According to r2SCAN, B2PSb (R3m, no. 160) (+1% uniaxial strain along [0001]) has a mean ε_trans of -0.110 %. At the HSE06 level, Fe2GeMn4Si (P-4m2, no. 115) (at 8 GPa) shows a calculated Eg of 0.0 eV. According to PBEsol+D3(BJ), CuLaMgP2 (P3m1, no. 156) has a Voigt–Reuss–Hill shear modulus of 49.18 GPa, a VRH-averaged elastic modulus E of 125.0 GPa, an elastic constant C11 of 162.9 GPa, an elastic constant C12 of 50.10 GPa and an elastic constant C13 of 60.38 GPa. According to HSE06, ordered Ba0.5Ca0.5Se (P6_3/mmc, no. 194) has a ΔHf of -2.2 eV/atom. According to PBEsol, LaO4Ta (C2/c, no. 15) has a lowest q = 0 optical phonon frequency ν_opt (minus sign if imaginary) of 101.2 1/cm, an isotropic average of the lattice thermal conductivity tensor at 300 K of 4.551 W m⁻¹ K⁻¹ and a mean κ_lat of the monoisotopic crystal at T = 300 K of 4.553 W m⁻¹ K⁻¹. At the r2SCAN+rVV10+SOC level, CaF6Si (Fm-3m, no. 225) shows a CBM effective mass of 0.63 m_0. At the optB86b-vdW level, AgIn3Sb2Te2 (P-4m2) shows a volume per atom of 35 Å^3/atom. According to r2SCAN, Mg5Pd3Zn3Zr (Imm2, no. 44) has a bulk elastic modulus of 83 GPa.